- monoclinic BiCs (P2$_{1}$/c): r2SCAN+rVV10 energy separation ΔE to the next valence band 0.00 eV
- K2NiF6 (Fm-3m): r2SCAN+U energy separation ΔE to the next valence band 0.00 eV
- monoclinic Nb$_{3}$SbP$_{6}$O$_{24}$ (Pc): r2SCAN meta-GGA energy separation ΔE to the next valence band 0.00 eV
- PbZnVO4(OH) (Pnma): r2SCAN meta-GGA energy separation ΔE to the next valence band 0.06 eV